Computed values

Task: estimate the r²SCAN+D3(BJ)-ATM result for monoclinic Zn3Pd2Sr2(110) in C2/m (slab thickness = 11.4 Å).
Answer: surface energy per unit area 1.16 J/m²